DFT results

compound	space group	functional	remark	magnetization M [Bohr magnetons per atom]	measured
TlSe-type thallium indium disulfide	-	r²SCAN+rVV10	-	0.00	-
Gd9O3N7	Cm	GGA-PBE	-	1.84	-
Bi2O2S (bismuth oxysulfide)	Pnnm, #58	optB86b-vdW	-	0.00	-
InVF3	P63mc, #186	r²SCAN+U	-	0.00	-
PNH2Br3	P-1, #2	r²SCAN+D4	-	0.00	-
Pa2USn	P4/mmm, #123	r²SCAN	-	0.00	-
Sc4Hf6Ni9	P-1, #2	r²SCAN	-	0.00	-
RbFeBeAs2	Pmmn, #59	r²SCAN+rVV10	-	0.00	-
Na2GeTeO6	P-31c	HSE	-	0.00	-
KCu2Te2	I4/mmm	r²SCAN	-	0.00	-
BeCr2S4	Pnma, #62	r²SCAN	-	0.86	-
Ru3SnGeS2	R-3m	r²SCAN	the magnetic order is undecided	0.00	-
GdPdPt	Pnma, #62	r²SCAN	the magnetic order is undecided	0.00	-
ordered Hg0.5Cd0.5F2	I41/amd, #141	GGA-PBE	-	0.00	-
ReNi2Os	Cmcm, #63	r²SCAN	-	0.00	-
Dy2Ni3B6	Cmmm, #65	GGA-PBE	4f moments left out	0.00	-
YbBi2	Cmcm, #63	r²SCAN	-	0.00	-
LaFe2P2	I4/mmm	r²SCAN+rVV10	-	0.00	-
NaTcO(PO4)	Pnma, #62	r²SCAN	-	0.00	-
BaZn2(BO3)2	P212121, #19	r²SCAN	-	0.00	-
Li3TaS4	I-43m, #217	HSE	-	0.00	-
post-perovskite sodium nickel fluoride	-	r²SCAN+U	-	0.00	NaNiF3 (phase not stated): saturation moment per atom = 0.0118 μB (in a saturating field, 77 K, weak ferromagnetic moment of canted antiferromagnet)
KZn4BiAs2	R-3m, #166	r²SCAN	-	0.00	-
FeNi3	I4/mmm, #139	r²SCAN	-	1.27	FeNi3 (Cu3Au type, Pm-3m): saturation moment per atom = 1.2 μB (ordered, approximate)
BeMnF3	Pm-3m, #221	r²SCAN+U	-	0.00	-
CuNi2Cl7	P-3	r²SCAN	-	0.20	-
Sn3Ge2As2Te5	P3m1, #156	rev-vdW-DF2	-	0.00	-
ordered In0.5Al0.5P	Pna21, #33	r²SCAN	-	0.00	-
Ba4Ge15Si8	Pm-3n, #223	r²SCAN	-	0.00	-
LaMnNiGe2	I-4m2	r²SCAN	-	0.83	-
Ta2MnCo5B2	P4/mbm, #127	GGA-PBE	-	0.46	-
ReCl4	Cmce	r²SCAN+rVV10	-	0.00	-